| Compound | Symmetry | Case | Method | Calculated surface gap [eV] |
|---|---|---|---|---|
| lisiguangite (BiCuPtS3) | - | (010) surface, terminated by BiCuPtS3 over BiCuPtS3 | r²SCAN | 0.36 |
| Co3Rb2S4 | #72 | (101) surface, terminated by S over S | r²SCAN | 0.76 |
| Al4O7Zn | #15 | (201) surface, terminated by Al over O, Al and 2 O | r²SCAN | 4.17 |
| La2MgSe5Zn | #36 | (010) surface, terminated by Se over Se | r²SCAN | 1.37 |
| GdPS | #62 | (001) surface, terminated by S over S and Gd | r²SCAN | 0.63 |
| Zr3N4 | Pnma | (101) surface, ending in ZrN over N | r²SCAN | 0.42 |
| F7PaRb2 | #15 | (20-1) surface, terminated by half a layer of F over half a layer of F and F | r²SCAN | 4.68 |
| C4H6HgN8 | #88 | (100) surface, terminated by half a layer of N over CH | r²SCAN+rVV10 | 1.82 |
| Cl11CsHg5 | #12 | (010) surface, terminated by 2 Cl over 2 Hg | r²SCAN+rVV10 | 3.05 |
| MnO3Si | #60 | (010) surface, terminated by MnO2 over Mn | r²SCAN+U | 3.17 |
| Ca2O5S | #12 | (100) surface, terminated by O over 2 O, S, O, Ca and Ca | r²SCAN | 3.89 |
| Ca2OP2Sr2 | #139 | (001) surface, terminated by Sr over P | r²SCAN | 1.37 |
| Cd2MgTe3 | #9 | (010) surface, terminated by MgCdTe2 over Cd2Te2 | r²SCAN+rVV10 | 1.79 |
| ordered Sr0.5Ca0.5Te | #166 | (21-34) surface, terminated by SrCaTe2 over SrCaTe2 | r²SCAN+rVV10 | 1.96 |
| hübnerite (MnO4W) | - | (011) surface, terminated by O over Mn | r²SCAN+U | 2.58 |
| CsLaO8S2 | #14 | (10-1) surface, terminated by half a layer of O over half a layer of O, half a layer of O, S, half a layer of O, CsLaO, S, O, O, O, O, O, O, S, CsLaO and 2 O | r²SCAN | 4.70 |